A Ga atom (bonded to 5 O; 3.28 Å from the defect) at an O vacancy holding two H (charge 0; as two H on metals; the missing O was bonded to 2 In and 1 Ga; nearest metals In at 2.0 Å, Ga at 2.0 Å, In at 2.9 Å, Ga at 3.6 Å and Ga at 3.9 Å) in amorphous-phase InGaZnO4 was studied in r2SCAN (remark: such values missed their lab check; a learned potential made the glass; includes a lasting rearrangement of the glass), where its ⁷¹Ga quadrupole coupling C_Q (eQV_zz/h) equals 13.2 MHz and its asymmetry ηQ of the quadrupole coupling tensor equals 0.22.